Computed values

Crystal & Space group & Method & Result \\
\hline
BaAuZn2Ge & I4mm & DFT (r2SCAN) & elastic constant (C11) 117 GPa; elastic constant (C12) 26.1 GPa; elastic constant (C13) 51.0 GPa; elastic constant (C33) 86.7 GPa; elastic constant (C44) 37.9 GPa; elastic constant (C66) 22.2 GPa \\
Sr2P4O12·6H2O & P-1 & DFT (r2SCAN) & elastic constant (C24) 3.6 GPa; elastic constant (C25) 0.1 GPa; elastic constant (C26) 7.6 GPa; elastic constant (C34) 2.6 GPa; elastic constant (C35) -0.9 GPa; elastic constant (C36) -2.0 GPa \\
Ga2O8SbTa & Cmmm & DFT (r2SCAN) & elastic constant (C44) 120 GPa; elastic constant (C55) 101 GPa; elastic constant (C66) 52.1 GPa \\
NbO2 (niobium(IV) oxide) & P-1 & DFT (r2SCAN) & elastic constant (C44) 103 GPa; elastic constant (C55) 108 GPa; elastic constant (C66) 79.3 GPa; elastic constant (C14) 11.2 GPa; elastic constant (C15) 25.9 GPa; elastic constant (C16) -40.4 GPa \\
CuFeMnTe3 & P2_1/m & r2SCAN+rVV10 & elastic constant (C44) 16.5 GPa; elastic constant (C55) 18.3 GPa; elastic constant (C66) 12.7 GPa; elastic constant (C15) 4.6 GPa; elastic constant (C25) 3.4 GPa; elastic constant (C35) 13.1 GPa \\
MoO2Cl2·H2O & Pmn2_1 & r2SCAN+rVV10 & elastic constant (C11) 31.9 GPa; elastic constant (C12) 16.3 GPa; elastic constant (C13) 12.4 GPa; elastic constant (C22) 85.2 GPa; elastic constant (C23) 15.9 GPa; elastic constant (C33) 37.2 GPa \\
GeLaSn2 & P4/mmm & DFT (r2SCAN) & elastic constant (C11) 97.8 GPa; elastic constant (C12) 49.4 GPa; elastic constant (C13) 46.7 GPa; elastic constant (C33) 88.0 GPa; elastic constant (C44) 36.0 GPa; elastic constant (C66) 45.9 GPa \\
HfP6Y5 & C2/m & DFT (r2SCAN) & elastic constant (C44) 85.7 GPa; elastic constant (C55) 84.9 GPa; elastic constant (C66) 70.6 GPa; elastic constant (C15) -20.4 GPa; elastic constant (C25) 21.2 GPa; elastic constant (C35) 0.2 GPa \\
YAg3S3 & R-3 & DFT (r2SCAN) & elastic constant (C15) 1.8 GPa \\
CoGa6Sr2 & C2/m & DFT (r2SCAN) & elastic constant (C46) 9.1 GPa \\
YbOCl (ytterbium oxide chloride) & R-3m & r2SCAN+rVV10 & elastic constant (C11) 142 GPa; elastic constant (C12) 49.6 GPa; elastic constant (C13) 15.9 GPa; elastic constant (C33) 42.6 GPa; elastic constant (C44) 10.6 GPa; elastic constant (C14) 1.5 GPa \\
AsSe3Ta3 & P6_3/m & DFT (r2SCAN) & elastic constant (C11) 135 GPa; elastic constant (C12) 47.9 GPa; elastic constant (C13) 81.6 GPa; elastic constant (C33) 170 GPa; elastic constant (C44) 78.3 GPa \\
GaMgSr & C2/m & DFT (r2SCAN) & elastic constant (C46) 6.0 GPa \\
Al4Au3Sr2Zn & P-4m2 & DFT (r2SCAN) & elastic constant (C11) 129 GPa; elastic constant (C12) 37.2 GPa; elastic constant (C13) 63.9 GPa; elastic constant (C33) 117 GPa; elastic constant (C44) 29.2 GPa; elastic constant (C66) 26.0 GPa \\
RbF (rubidium fluoride) & Pm-3m & DFT (r2SCAN) & elastic constant (C11) 92.0 GPa; elastic constant (C12) 10.0 GPa; elastic constant (C44) 9.3 GPa \\
Tl2CS3 & C2/c & r2SCAN+rVV10 & elastic constant (C11) 40.0 GPa; elastic constant (C12) 21.0 GPa; elastic constant (C13) 17.3 GPa; elastic constant (C22) 23.2 GPa; elastic constant (C23) 11.3 GPa; elastic constant (C33) 37.9 GPa \\